DFT results

Compound & System & Theory & Remark & Result \\
\hline
gaseous RhCl(PF3)2 & - & ωB97M-V//PBE0-D3(BJ) & - & electronic ground-state spin multiplicity 1 \\
gaseous AlCl(OSiMe3)⁻ & anion of: chloro(trimethylsiloxo)aluminium & ωB97M-V//ωB97X-D3(BJ) & - & ground state multiplicity M 1 \\
gaseous TeMe⁺ & cation of: methyltellurium & ωB97M-V//ωB97X-D3(BJ) & - & ground state multiplicity M 3 \\
gaseous MoH2(HCOO)Cp & - & ωB97M-V//ωB97X-D3(BJ) & a ground state's spin is unsure & multiplicity of the most stable spin state 3 \\
gaseous Mo(O)HCl⁺ & rearranged, cation of: chlorohydridooxomolybdenum & ωB97M-V//ωB97X-D3(BJ) & - & ground state multiplicity M 4 \\
gaseous Sn(NEtMe)3⁺ & cation of: tris(ethylmethylamido)tin & ωB97M-V//ωB97X-D3(BJ) & the ion is at best metastable & ground state multiplicity M 1 \\
gaseous CBr⁻ & anion of: bromomethylidyne radical & ωB97M-V//ωB97X-D3(BJ) & - & ground state multiplicity M 3 \\
gaseous HfCp(NH2)2⁺ & cation of: diamido(cyclopentadienyl)hafnium & ωB97M-V//ωB97X-D3(BJ) & - & ground state multiplicity M 1 \\
gaseous Rh(chd)⁻ & anion of: (1,3-cyclohexadiene)rhodium & ωB97M-V//ωB97X-D3(BJ) & - & ground state multiplicity M 3 \\
gaseous AlF(NH2)⁻ & anion of: amidofluoroaluminium & ωB97M-V//ωB97X-D3(BJ) & - & ground state multiplicity M 1 \\
gaseous Co(OMe)⁻ & anion of: methoxocobalt & ωB97M-V//ωB97X-D3(BJ) & - & ground state multiplicity M 4 \\
gaseous IrO2 & name: iridium dioxide & ωB97M-V//ωB97X-D3(BJ) & - & ground state multiplicity M 2 \\
gaseous CoH2F⁻ & anion of: fluorodihydridocobalt & ωB97M-V//ωB97X-D3(BJ) & a structure keeps a stray imaginary mode & ground state multiplicity M 4 \\
gaseous Si(vinyl)F & name: fluoro(vinyl)silicon & ωB97M-V//ωB97X-D3(BJ) & - & ground state multiplicity M 1 \\
gaseous Co(CO)(NO)⁺ & cation of: carbonyl(nitrosyl)cobalt & ωB97M-V//ωB97X-D3(BJ) & spin-contaminated & ground state multiplicity M 2 \\
gaseous Mo(CO)2(CNMe)⁻ & anion of: dicarbonyl(methyl isocyanide)molybdenum & ωB97M-V//ωB97X-D3(BJ) & - & ground state multiplicity M 2 \\
gaseous AlHPh⁺ & cation of: hydrido(phenyl)aluminium & ωB97M-V//ωB97X-D3(BJ) & - & ground state multiplicity M 1 \\
gaseous V(OiPr)2⁻ & anion of: diisopropoxovanadium & ωB97M-V//ωB97X-D3(BJ) & - & ground state multiplicity M 3 \\
gaseous ReI3 & name: rhenium triiodide & ωB97M-V//ωB97X-D3(BJ) & - & ground state multiplicity M 5 \\
gaseous Mo(NtBu)(NMe2)2 & name: (tert-butylimido)bis(dimethylamido)molybdenum & ωB97M-V//ωB97X-D3(BJ) & a ground state's spin is unsure & ground state multiplicity M 1 \\
gaseous IrCl⁺ & cation of: iridium monochloride & ωB97M-V//ωB97X-D3(BJ) & - & ground state multiplicity M 4 \\
gaseous CoI3⁻ & anion of: cobalt triiodide & ωB97M-V//ωB97X-D3(BJ) & - & ground state multiplicity M 4 \\
gaseous Fe(CO)4(OH2)⁺ & cation of: aquatetracarbonyliron & ωB97M-V//ωB97X-D3(BJ) & - & ground state multiplicity M 2 \\
gaseous Ge(guan)2 & guan: N,N'-diisopropyl-2-dimethylamidoguanidinato & ωB97M-V//PBE0-D3(BJ) & - & electronic ground-state spin multiplicity 1 \\
gaseous Ru(CO)3(tBu-dad)⁺ & cation of: tricarbonyl(1,4-di-tert-butyl-1,4-diazabutadiene)ruthenium & ωB97M-V//ωB97X-D3(BJ) & - & ground state multiplicity M 2 \\
gaseous NbFCl⁺ & cation of: chlorofluoroniobium & ωB97M-V//ωB97X-D3(BJ) & - & ground state multiplicity M 3 \\
gaseous AlCl2 & - & ωB97M-V//PBE0-D3(BJ) & - & electronic ground-state spin multiplicity 2 \\
gaseous Ir(Me-amd) & name: (N,N'-dimethylacetamidinato)iridium & ωB97M-V//ωB97X-D3(BJ) & - & ground state multiplicity M 1 \\
gaseous MnS⁺ & cation of: manganese monosulfide & ωB97M-V//ωB97X-D3(BJ) & spin-contaminated & ground state multiplicity M 5 \\
gaseous Ru(CO)4(NMe3)⁺ & cation of: tetracarbonyl(trimethylamine)ruthenium & ωB97M-V//ωB97X-D3(BJ) & - & ground state multiplicity M 2 \\
gaseous TiCpBr⁻ & anion of: bromo(cyclopentadienyl)titanium & ωB97M-V//ωB97X-D3(BJ) & a ground state's spin is unsure & ground state multiplicity M 4 \\
gaseous MnCp(OH)⁻ & anion of: (cyclopentadienyl)(hydroxo)manganese & ωB97M-V//ωB97X-D3(BJ) & - & ground state multiplicity M 5 \\